crystal; symmetry; case; theory; remark; result
an O vacancy with added S near the interface of amorphous SiO2 on amorphous InGaZnO4; -; 6.4 Å into the amorphous InGaZnO4 from interface 1; HSE; "one site in one model; one charge is only metastable; the glass itself may hold the carrier; the passivant doesn't stay bonded at the defect; includes a wider rearrangement of the stack; an unsure charge correction; this method missed its lab check"; trap energy E_T − E_V for the +6/+5 transition, with respect to the a-InGaZnO₄ valence band 3.30 eV
β-Si₃N₄(0001) (NH₂: 6.0 nm⁻², NH: 6.0 nm⁻²); -; band of the antisymmetric Si-N stretch of NH bonded to two Si (one mode per cell) at the reacting site before the step N-H* + Si(nPr)Cl3 → N-Si(nPr)Cl2* + HCl, 1.5 nm² cell; r2SCAN+rVV10; "such values missed their lab check in r2SCAN+rVV10; less sure, as it couples to atoms that were held"; harmonic vibrational frequency 948 cm-1
aqueous OH⁻-mediated cleavage of Si-O in Si(OH)₃-OAl(OH)₃⁻, a cluster mimicking Al silicate; -; 3 further explicit waters, etchant at 1 mol/L, associative path; ωB97M-V/SMD//B3LYP-D4; "this method missed its lab check; continuum solvation is poor at so high a charge; includes the metal's uptake of water; the metal may hold too few waters; forms with a further bridge, which can be much lower, were left out"; "electronic energy of the adduct intermediate IM2 with respect to the separated reactants -44.5 kJ/mol; electronic energy change from the separated reactants to transition state 3 (Si-O bond dissociation) -29.5 kJ/mol"
HBr on clean amorphous HfO₂; -; coverage 0.84 per nm², intact; rev-vdW-DF2//r2SCAN+rVV10; "not checked against measurements; one small patch, and a learned potential made the glass; at best metastable, as a reacted form is lower in r2SCAN+rVV10"; adsorbate binding energy E_b (more negative = stronger binding) -0.51 eV
Al(hfac)(CH3)2 adsorbed on Rh(100); -; hfac: hexafluoroacetylacetonate; optB88-vdW//rev-vdW-DF2; the same calculation in rev-vdW-DF2 missed its lab check; "adsorption energy ΔE_ads (exothermic negative) -2.67 eV; reaction energy of formation from solid aluminum and the gases CH₄, H₂O, HF and H₂ 6.00 eV"
MoP (molybdenum phosphide); #187; Ga(Mo), rich limits set by the pure elements or spontaneous vacancies, ignoring other compounds; optB86b-vdW on r2SCAN geometries; not checked against measurements; "heat of solution of bulk gallium at the Mo-rich limit 3.45 eV; heat of solution of bulk gallium at the P-rich limit 2.08 eV"
bare (101̄0) surface of GaN; -; ordered monolayer of the carboxylic acid C8H8O2 (R-COOH → RCOO* + H*, R = benzyl, H* on a surface anion); r2SCAN+rVV10 on rev-vdW-DF2 geometries; "not checked against measurements; a small difference, which magnifies errors"; "ΔE_rxn per additional molecule for a coverage change from 2.43 to 3.04 nm⁻² (exothermic if negative) -3.9 eV; ΔE_rxn per additional molecule for a coverage change from 3.04 to 4.06 nm⁻² (exothermic if negative) -2.6 eV"
gaseous Ti(SiMe3)(OMe)3⁻; -; doublet, anion of: trimethoxo(trimethylsilyl)titanium; ωB97X-D3(BJ); -; "min. Hirshfeld spin population of one OCH3 group 0.01; maximum Hirshfeld spin population on a single methoxide ligand 0.05"
one Pd_Ti substitutional defect at 2.2 Å depth under the TiN(100) surface; -; -; rev-vdW-DF2; "this method missed its lab check on pure metals; run without spin, though it may be magnetic"; "E_f(Pd_Ti) with respect to solid Pd and Ti 5.65 eV; ΔE_seg (this site minus the equivalent site at 4.2 Å depth) -0.65 eV"
Ga₂O₃ in the amorphous state; -; O atom (bonded to 3 Ga at 1.84 to 2.13 Å), defect-free, quenched sample 5; HSE06 on r2SCAN geometries; "such values missed their lab check; a learned potential made the glass"; NQCC C_Q for ¹⁷O 6.66 MHz
one carbon atom introduced into the amorphous Ti₄₂C₁₇N₄₁ structure; -; in one cell, at the highest saddle of the easiest endless path, with nearby atoms N 1.37, Ti 2.12, Ti 2.16, Ti 2.68 Å away, without zero-point energy; RPBE on rescaled r2SCAN geometries; "not checked against measurements; one hop may have a higher saddle; an unconverged hop may be higher; exchange with the host's own atoms wasn't searched, and may be easier; for H in metallic glasses such barriers are mostly above the measured ones; a learned potential made the glass"; apparent activation energy of permeation per atom, diamond reference 2.94 eV
Ti substituting for Si at the Σ3 (112)[1-10] symmetric tilt grain boundary in fluorite CoSi2; -; 0.96 solute atoms per nm²; RPBE; not checked against measurements; most-stable-site segregation energy, bulk CoSi₂ same-site reference, negative when bound -0.61 eV
reaction Ir(EtCp)(CO)2* + O* → Ir(CO)2* + cyclo[C(CH2CH3)(O)CHCHCHCH]* on Ir(111); -; -; harmonic transition-state theory on optB88-vdW//rev-vdW-DF2; "the same calculation in rev-vdW-DF2 missed its lab check on barriers; an adsorbate's ring lies on the surface, and has nearly left its metal; the saddle is only one stage's, and another may be higher; a lower path, on which other bonds change too, may exist; a much lower path may exist; DFT didn't follow the whole path"; "base-10 logarithm of the per-site forward rate constant in s⁻¹ at 200 °C and unit coverages -3.2; base-10 logarithm of the per-site forward rate constant in s⁻¹ at 300 °C and unit coverages -0.4; base-10 logarithm of the per-site forward rate constant in s⁻¹ at 400 °C and unit coverages 1.7"
a-In–Ga–Zn–O with cation ratio In:Ga:Zn = 2:3:1; -; "O atom (bonded to 1 In and 2 Ga; 2.98 Å from the defect) at an O vacancy (charge +2; the missing O was bonded to 2 In and 2 Ga; nearest metals Ga at 2.2 Å, In at 2.4 Å, In at 2.5 Å, Ga at 3.0 Å and Ga at 3.3 Å)"; r²SCAN; "such values missed their lab check; a learned potential made the glass"; "NQCC C_Q for ¹⁷O 6.19 MHz; asymmetry η_Q of the quadrupole coupling tensor 0.35"
W₂N (ditungsten nitride); #141; -; r²SCAN; not checked against measurements; bulk Sharvin conductance per unit area in the [11̄1̄] direction at 300 K 0.817 ×10¹⁵ S/m²
amorphous SiO2 with 4.1 OH per nm²; -; band of the rock of SiH3 bonded to O (2 modes per cell) at the reacting site after the step O-H* + SiH3(NiPr2) → O-SiH3* + HNiPr2, 1.5 nm² cell; GGA-PBEsol; "not checked against measurements; one small patch, and a learned potential made the glass; the product may have lower forms; less sure, as it couples to atoms that were held; rough, from few k-points"; IR intensity per cell summed over both in-plane directions 160 km/mol